Simulation summary

OFR2 predicts that a (0001) slab of Pt2In3 (approximately 11 Å thick, with Sn on the outermost In sites) has a vacuum work function of 4.29 eV.
r²SCAN gives Bi substituting for Ge in Ba2Ga3Al4Ge [P-4m2] (1 in 4) a density of states N(E) averaged over approximately EF ± 0.4 eV of 0.239 states/eV per atom.
LDA predicts that Sb substituting for Te in PbCd3Se3Te [No. 25] (sublattice concentration 1/4) has a calculated largest eigenvalue gap in the neighborhood of the Fermi level of 0.971 eV and a calculated HOMO-LUMO gap of 0.000 eV.
SG4 predicts that AlPd11Sn4 [No. 123] (middle pair) (remark: doubtful: it includes the strain energy of another functional's geometry) has a pairwise interaction energy ΔE_int (positive = repulsive) of 1.100 eV.
SCAN predicts that Sc3Ga4AlAs8 [No. 6] (remark: doubtful: it includes the strain energy of another functional's geometry) has a formation energy from the elements of -0.58 eV per atom.
GGA-PBEsol gives Ti2Ge [I4/mmm] a formation energy from the elements of -0.66 eV per atom.
GGA-PBEsol predicts that a (001)-oriented surface of RhPt2Pd8 [No. 12] (11.8 Å thin film) has a vacuum work function of 5.05 eV.
HSE predicts that Ca2BiPO6 [No. 36] has a calculated electronic band gap of 4.75 eV.
r²SCAN predicts that a (001)-oriented surface of Zr2NiCu [No. 11] (17.8 Å thin film) has a density of states N(E) averaged over approximately EF ± 0.2 eV of 0.814 states/eV per atom.
GGA-PBEsol predicts that Al substituting for Mg in CaMg2Rh [Pnma] (1 in 16) has a density of states N(E) averaged over approximately EF ± 0.4 eV of 0.494 states/eV per atom.
vdW-DF2 gives neutral Nb on the Ta site (next to 8 Ta) in TiTa5Nb2 [No. 139] (supercell of 32 atoms) a density of states N(E) averaged over approximately EF ± 0.4 eV of 1.449 states/eV per atom.
LDA predicts that Au substituting for Hg in LiHg2TlS4 [I-42m] (1 in 8) has a calculated HOMO-LUMO gap of 0.000 eV.
MS-PBEl gives neutral Pt on the Ge site in Pt5NiGeSi2 [No. 5] (supercell of 36 atoms) a density of states N(E) averaged over approximately EF ± 0.4 eV of 0.355 states/eV per atom.
r²SCAN gives a (101)-oriented surface of SrB2C2 [No. 140] (8.9 Å thin film) an ionization potential of 3.57 eV.
HSE predicts that a neutral H interstitial in Sc4In3N7 [Imm2] (28-atom cell) has a calculated largest eigenvalue gap in the neighborhood of the Fermi level of 2.018 eV and a calculated HOMO-LUMO gap of 0.000 eV.
SCAN+rVV10 gives a (010)-oriented surface of ordered In0.2Ga0.2Al0.6P [No. 44] (7.8 Å thin film) a calculated electronic band gap of 1.51 eV.